amorphous Zn₀.₅₅Sn₀.₃Ga₀.₁₅O₁.₃₈ was studied in r2SCAN+rVV10 (remark: a learned potential made the glass), where its density ρ equals 5.93 g cm⁻³.
Within r2SCAN+rVV10, amorphous Ga29Ge12Te59 (remark: a learned potential made the glass) is found to have a density ρ of 5.345 g cm⁻³, an E of 28.301 GPa, an average number of nearest neighbors per atom of 3.103, an average bond length of 2.674 Å and a ΔE_f of -0.196 eV per atom.
amorphous silicon magnesium oxynitride (Si₀.₈₁Mg₀.₁₉O₁.₅₇₆N₀.₁₅₆) was studied in r2SCAN+rVV10 (remark: a learned potential made the glass), where its minimum thermal conductivity κ_min at 300 K from the Cahill model equals 1.2 W/(m K), its Cahill minimum lattice thermal conductivity κ_min at high temperature equals 1.4 W/(m K), its longitudinal acoustic velocity equals 6.48 km/s and its transverse sound speed c_T equals 3.82 km/s.
Within r2SCAN+rVV10, amorphous Se₀.₆Ge₀.₂₅Sb₀.₁₅ (remark: a learned potential made the glass) is found to have a phonon heat capacity C_v(100 K) in the harmonic approximation of 0.211 J/g·K, a phonon heat capacity C_v(150 K) in the harmonic approximation of 0.250 J/g·K, a phonon heat capacity C_v(200 K) in the harmonic approximation of 0.268 J/g·K, a phonon heat capacity C_v(250 K) in the harmonic approximation of 0.278 J/g·K, a phonon heat capacity C_v(300 K) in the harmonic approximation of 0.283 J/g·K and a phonon heat capacity C_v(400 K) in the harmonic approximation of 0.289 J/g·K.
amorphous Al₀.₆₉Ti₀.₃₁O₁.₆₆ was studied in r2SCAN+rVV10 (remark: a learned potential made the glass), where its phonon heat capacity C_v(100 K) in the harmonic approximation equals 0.221 J/g·K, its phonon heat capacity C_v(150 K) in the harmonic approximation equals 0.388 J/g·K, its phonon heat capacity C_v(200 K) in the harmonic approximation equals 0.532 J/g·K, its phonon heat capacity C_v(250 K) in the harmonic approximation equals 0.648 J/g·K, its phonon heat capacity C_v(300 K) in the harmonic approximation equals 0.738 J/g·K and its phonon heat capacity C_v(400 K) in the harmonic approximation equals 0.861 J/g·K.
Within r2SCAN+rVV10, amorphous Al₂O₃-P₂O₅ (molar ratio 62.5:37.5) (remark: a learned potential made the glass) is found to have a Born effective charge averaged over Al atoms of 2.81 e, a Born effective charge averaged over O atoms of -1.63 e and a Born effective charge averaged over P atoms of 3.48 e.
Within r2SCAN meta-GGA, amorphous N₀.₅Ta₀.₃₆Si₀.₁₄ (remark: a learned potential made the glass) is found to have a density ρ of 9.98 g cm⁻³.
Within r2SCAN with HSE06's shift, amorphous Si₀.₇₆Al₀.₁₆Sr₀.₀₈Ox (remark: a learned potential made the glass) is found to have a computed Tauc-plot optical bandgap of 6.917 eV and a refractive index at a wavelength of 633 nm of 1.498.